| crystal | symmetry | system | functional | remark | result |
|---|---|---|---|---|---|
| AlPt | Pmmn, no. 59 | - | DFT-r2SCAN | without LO-TO splitting | highest Γ-point phonon frequency 337 cm-1 |
| GaPt5P | P4/mmm, no. 123 | - | rev-vdW-DF2 | - | atomic volume 15.3 A^3/atom |
| Rh2Ta | Cmcm, no. 63 | on the lattice of TaPt2 | optPBE-vdW | - | theoretical bandgap energy 0.00 eV |
| Zn3Si | Cmmm, no. 65 | on the lattice of Cu3Si | DFT-PBEsol | - | N(E) within ~0.2 eV of E_F 0.263 states/eV per atom; intraband plasma frequency ω_p (isotropic average) 11.80 eV; ρ_0λ averaged over transport directions 5.538 10⁻¹⁶ Ω m² |